Calculated properties

According to r2SCAN, RhIrGaAl (P4mm) has an electrons per atom (filled shells, Rh 4d) of 8.5, a band centre from the Fermi level (filled shells, Rh 4d) of -3.53 eV, an electrons per atom (filled shells, Ir 5d) of 8.1, a band centre from the Fermi level (filled shells, Ir 5d) of -3.92 eV, an electrons per atom (filled shells, Ga 4s) of 1.0 and a band centre from the Fermi level (filled shells, Ga 4s) of -8.81 eV. At the r2SCAN level, orthorhombic Y6IrIn2 (Amm2) shows an electrons per atom (filled shells, In 5p) of 2.6 and a band centre from the Fermi level (filled shells, In 5p) of -1.51 eV. At the r2SCAN+U level, FeGaTeO6 (P-31c) shows an electrons per atom (filled shells, Te 5s) of 0.7, a band centre from the valence band top (filled shells, Te 5s) of -9.55 eV, an electrons per atom (filled shells, Te 5p) of 1.2, a band centre from the valence band top (filled shells, Te 5p) of -5.31 eV, an electrons per atom (filled shells, O 2p) of 5.0 and a band centre from the valence band top (filled shells, O 2p) of -2.58 eV. According to r2SCAN+rVV10, tetragonal tetraphosphorus trisulfide diiodide (I-42d) has an electrons per atom (filled shells, P 3p) of 3.1, an electrons per atom (filled shells, S 3p) of 4.3, an electrons per atom (filled shells, I 5p) of 5.1 and a band centre from the valence band top (filled shells, I 5p) of -1.70 eV. According to r2SCAN, orthorhombic Sc2PdCuIn4 (Amm2) has an electrons per atom (filled shells, Sc 3d) of 1.8, a band centre from the Fermi level (filled shells, Sc 3d) of -1.75 eV, an electrons per atom (filled shells, Pd 4d) of 9.3, a band centre from the Fermi level (filled shells, Pd 4d) of -3.69 eV, an electrons per atom (filled shells, Cu 3d) of 9.7 and a band centre from the Fermi level (filled shells, Cu 3d) of -3.56 eV. At the r2SCAN level, hexagonal Ti2GeN (P63/mmc) shows an electrons per atom (filled shells, N 2p) of 4.1 and a band centre from the Fermi level (filled shells, N 2p) of -5.77 eV. According to r2SCAN, trigonal CsRhCdH6 (P312) has an electrons per atom (filled shells, Cs 5p) of 6.0, a band centre from the valence band top (filled shells, Cs 5p) of -8.07 eV, an electrons per atom (filled shells, Rh 4d) of 8.4, a band centre from the valence band top (filled shells, Rh 4d) of -1.58 eV, an electrons per atom (filled shells, Cd 4d) of 10 and a band centre from the valence band top (filled shells, Cd 4d) of -7.29 eV. According to r2SCAN+rVV10, rhombohedral Tl4U3PuSe8 (R-3m) has an electrons per atom (filled shells, Pu 6d) of 2.0, an electrons per atom (filled shells, Pu 5f) of 5.4, a band centre from the Fermi level (filled shells, Pu 5f) of -1.17 eV, an electrons per atom (filled shells, Se 4p) of 4.4 and a band centre from the Fermi level (filled shells, Se 4p) of -3.56 eV. According to r2SCAN+rVV10, BaSrS2 (P4/mmm) has an electrons per atom (filled shells, Ba 5p) of 6.0, a band centre from the valence band top (filled shells, Ba 5p) of -11.24 eV, an electrons per atom (filled shells, S 3p) of 5.5 and a band centre from the valence band top (filled shells, S 3p) of -0.95 eV. At the r2SCAN+U level, tetragonal RbBa2V2F11 (I4/mmm) shows an electrons per atom (filled shells, Rb 4p) of 6.0, a band centre from the valence band top (filled shells, Rb 4p) of -9.88 eV, an electrons per atom (filled shells, Ba 5p) of 6.0, a band centre from the valence band top (filled shells, Ba 5p) of -11.89 eV, an electrons per atom (filled shells, V 3d) of 2.9 and a band centre from the valence band top (filled shells, V 3d) of -2.38 eV. According to r2SCAN+rVV10, triclinic C14H12N4O2S (P-1) has an electrons per atom (filled shells, C 2p) of 2.7, a band centre from the valence band top (filled shells, C 2p) of -4.94 eV, an electrons per atom (filled shells, H 1s) of 0.6, a band centre from the valence band top (filled shells, H 1s) of -6.10 eV, an electrons per atom (filled shells, O 2p) of 4.7 and a band centre from the valence band top (filled shells, O 2p) of -4.31 eV. According to r2SCAN+U, rhombohedral Ba7Mn(BO3)6 (R-3) has an electrons per atom (filled shells, O 2p) of 5.1 and a band centre from the valence band top (filled shells, O 2p) of -2.34 eV. According to r2SCAN, orthorhombic La2Pt8Ge (Amm2) has an electrons per atom (filled shells, Ge 4s) of 1.4, a band centre from the Fermi level (filled shells, Ge 4s) of -9.82 eV, an electrons per atom (filled shells, Ge 4p) of 2.8 and a band centre from the Fermi level (filled shells, Ge 4p) of -4.28 eV. According to r2SCAN, tetragonal PmCuOS (P4/nmm) has an electrons per atom (filled shells, S 3p) of 4.9 and a band centre from the valence band top (filled shells, S 3p) of -3.86 eV. At the r2SCAN level, tetragonal PdAg5Au4 (P4/mmm) shows an electrons per atom (filled shells, Pd 4d) of 9.5, a band centre from the Fermi level (filled shells, Pd 4d) of -2.04 eV, an electrons per atom (filled shells, Ag 4d) of 9.9, a band centre from the Fermi level (filled shells, Ag 4d) of -4.57 eV, an electrons per atom (filled shells, Au 5d) of 9.8 and a band centre from the Fermi level (filled shells, Au 5d) of -4.34 eV. At the r2SCAN level, monoclinic MnAu6Al2 (C2/m) shows an electrons per atom (filled shells, Mn 3d) of 5.5, a band centre from the Fermi level (filled shells, Mn 3d) of -3.42 eV, an electrons per atom (filled shells, Au 5d) of 9.7, a band centre from the Fermi level (filled shells, Au 5d) of -5.14 eV, an electrons per atom (filled shells, Al 3p) of 2.5 and a band centre from the Fermi level (filled shells, Al 3p) of -4.57 eV. According to r2SCAN+U, triclinic K2Np3O8(TeO3)2 (P-1) has an electrons per atom (filled shells, K 3p) of 6.0, a band centre from the valence band top (filled shells, K 3p) of -11.43 eV, an electrons per atom (filled shells, Np 6d) of 1.6, a band centre from the valence band top (filled shells, Np 6d) of -3.44 eV, an electrons per atom (filled shells, Np 5f) of 3.6 and a band centre from the valence band top (filled shells, Np 5f) of -1.54 eV. According to r2SCAN, LaPd2Zn2 (I4/mmm) has an electrons per atom (filled shells, Zn 3d) of 10 and a band centre from the Fermi level (filled shells, Zn 3d) of -7.39 eV. At the r2SCAN level, orthorhombic Ti2Ga3 (Fdd2) shows an electrons per atom (filled shells, Ti 3d) of 3.0, a band centre from the Fermi level (filled shells, Ti 3d) of -1.39 eV, an electrons per atom (filled shells, Ga 4s) of 1.1, a band centre from the Fermi level (filled shells, Ga 4s) of -6.68 eV, an electrons per atom (filled shells, Ga 4p) of 2.3 and a band centre from the Fermi level (filled shells, Ga 4p) of -3.49 eV. At the r2SCAN level, orthorhombic YAgIn6 (Cmmm) shows an electrons per atom (filled shells, Y 4d) of 2.3, a band centre from the Fermi level (filled shells, Y 4d) of -2.23 eV, an electrons per atom (filled shells, Ag 4d) of 9.8, a band centre from the Fermi level (filled shells, Ag 4d) of -5.09 eV, an electrons per atom (filled shells, In 5s) of 1.2 and a band centre from the Fermi level (filled shells, In 5s) of -5.22 eV. At the r2SCAN level, monoclinic Cs2TlLaF6 (P21/c) shows an electrons per atom (filled shells, Cs 5p) of 5.9, a band centre from the valence band top (filled shells, Cs 5p) of -6.25 eV, an electrons per atom (filled shells, Tl 6s) of 1.9, a band centre from the valence band top (filled shells, Tl 6s) of -1.96 eV, an electrons per atom (filled shells, Tl 6p) of 0.4 and a band centre from the valence band top (filled shells, Tl 6p) of -2.99 eV. According to r2SCAN, PtTi3N2 (P63/mmc) has an electrons per atom (filled shells, Pt 5d) of 8.9, a band centre from the Fermi level (filled shells, Pt 5d) of -3.81 eV, an electrons per atom (filled shells, Ti 3d) of 2.6, a band centre from the Fermi level (filled shells, Ti 3d) of -3.33 eV, an electrons per atom (filled shells, N 2p) of 4.2 and a band centre from the Fermi level (filled shells, N 2p) of -5.75 eV. According to r2SCAN+rVV10, K4Nb2OS10 (Pca21) has an electrons per atom (filled shells, K 3p) of 6.0, a band centre from the valence band top (filled shells, K 3p) of -13.26 eV, an electrons per atom (filled shells, Nb 4d) of 3.6, a band centre from the valence band top (filled shells, Nb 4d) of -3.36 eV, an electrons per atom (filled shells, O 2p) of 4.7 and a band centre from the valence band top (filled shells, O 2p) of -3.73 eV. According to r2SCAN+rVV10, hexagonal BaPdSb (P63/mmc) has an electrons per atom (filled shells, Sb 5p) of 4.2 and a band centre from the Fermi level (filled shells, Sb 5p) of -1.97 eV.